compound; symmetry; system; theory; uniaxial normal stress (compression negative) [GPa]
tetragonal GaAl2F9; P4/mmm, No. 123; under uniaxial strain of -1.5% in the [110] direction, other dimensions fixed; GGA-PBEsol; -3.489